Computed values

HSE06-D3(BJ)//r²SCAN+rVV10 predicts that the reaction O-H* + HfCpCl3 → O-HfCl3* + CpH (HfCpCl3 = trichloro(cyclopentadienyl)hafnium) at a full inhibitor layer of acetylacetone (enol) (bound by Hacac + OH* → C5H7O2* + H2O; 3.3 per nm²) on amorphous HfO2 with 6.7 OH per nm² (1.19 nm² cell) (remark: not checked against measurements; a surface atom is drawn up, over an unknown barrier; one patch of a glass that a learned potential made) has a reaction energy (from the separated reactants to the adsorbed products) of 0.39 eV and a reaction energy (from the separated reactants to the separated products) of 0.87 eV.